Computed values

At the r2SCAN+rVV10 level, Cs4Zr6BBr17 (P-42_1m) shows an electron mass (along c) of 9.1 m_e.
At the r2SCAN+U level, Ba2AlCr2F11 (P3_2) shows an electron mass (in the ab plane) of 36 m_e and an electron mass (along c) of 18 m_e.
At the r²SCAN level, FrTmO2 (P63/mmc) shows an electron mass (in the ab plane) of 0.32 m_e and an electron mass (along c) of 0.81 m_e.
According to r²SCAN, Li2TaNbRu2Ge2 (P-4m2) has an electron mass (in the ab plane) of 0.43 m_e and an electron mass (along c) of 0.32 m_e.
According to r2SCAN+U, Bi2CoPdO6 (P2_1/c) has an electron mass (along c) of 1.1 m_e, an electron mass (along b) of 1.3 m_e and an electron mass (normal to the bc plane) of 1.4 m_e.
According to r2SCAN+U+rVV10, PbMnGe2Cl8 (P-1) has an electron mass (at 6° from [1−11]) of 1.1 m_e, an electron mass (at 9° from [110]) of 1.6 m_e and an electron mass (at 12° from [1−1−1]) of 5.2 m_e.
According to r²SCAN, BaSnGeO5 (C2/c) has an electron mass (at 2° from a) of 0.39 m_e and an electron mass (across that direction) of 0.35 m_e.
According to r2SCAN+rVV10, Ca2SnSe4 (Pnma) has an electron mass (along b) of 0.60 m_e, an electron mass (along c) of 0.99 m_e and an electron mass (along a) of 3.9 m_e.
At the r2SCAN+U level, miguelromeroite (Mn5(HAsO4)2(AsO4)2·4H2O) shows an electron mass (at 3° from the normal to the bc plane) of 0.42 m_e, an electron mass (at 3° from c) of 0.44 m_e and an electron mass (along b) of 0.45 m_e.
At the r2SCAN+U level, Co2(OH)3Cl (C2/m) shows an electron mass (along b) of 37 m_e.
According to r2SCAN+rVV10, LiAg5Br6 (P3m1) has an electron mass (in the ab plane) of 0.34 m_e and an electron mass (along c) of 0.46 m_e.
According to r2SCAN+rVV10, C5H8F4N2O (C2/c) has an electron mass (at 13° from the normal to the bc plane) of 1.4 m_e, an electron mass (at 13° from c) of 9.7 m_e and an electron mass (along b) of 12 m_e.
According to r²SCAN, Ba3Y2O6 (I4/mmm) has an electron mass (in the ab plane) of 0.88 m_e.
At the r2SCAN+rVV10 level, TaHTe2 (R3m) shows an electron mass (in the ab plane) of 0.48 m_e and an electron mass (along c) of 0.46 m_e.
According to r²SCAN, Ra2In2O5 (Ima2) has an electron mass (along a) of 0.21 m_e, an electron mass (along b) of 0.24 m_e and an electron mass (along c) of 0.25 m_e.
At the r²SCAN level, RbBaGaF6 (P-31c) shows an electron mass (in the ab plane) of 0.55 m_e and an electron mass (along c) of 0.49 m_e.
At the r²SCAN level, Rb3K3ZnF8 (R-3m) shows an electron mass (in the ab plane) of 0.60 m_e and an electron mass (along c) of 0.65 m_e.
According to r²SCAN, Sr2BiScO6 (P2_1/c) has an electron mass (at 6° from the normal to the ab plane) of 0.65 m_e, an electron mass (along b) of 0.68 m_e and an electron mass (at 6° from a) of 0.73 m_e.
At the r²SCAN level, Cs3HfF7 (Cm) shows an electron mass (at 6° from the normal to the ab plane) of 0.45 m_e, an electron mass (along b) of 0.54 m_e and an electron mass (at 6° from a) of 0.57 m_e.
According to r2SCAN+rVV10, RbSbS2 (P-1) has an electron mass (at 3° from b) of 0.31 m_e, an electron mass (at 3° from the normal to the bc plane) of 5.1 m_e and an electron mass (at 9° from c) of 6.3 m_e.
According to r²SCAN, CdAl2GeO6 (C2/c) has an electron mass (at 5° from the normal to the ab plane) of 0.36 m_e, an electron mass (along b) of 0.40 m_e and an electron mass (at 5° from a) of 0.43 m_e.
According to r2SCAN+rVV10, C2H4AgN3S2 (P2_1/c) has an electron mass (along a) of 1.7 m_e, an electron mass (normal to the ab plane) of 6.2 m_e and an electron mass (along b) of 11 m_e.
At the r2SCAN+U+rVV10 level, C4H6FeO6 (P2_12_12_1) shows an electron mass (along b) of 6.2 m_e.
At the r²SCAN level, ordered K0.5Li0.5F (P4/nmm) shows an electron mass (in the ab plane) of 0.59 m_e and an electron mass (along c) of 0.71 m_e.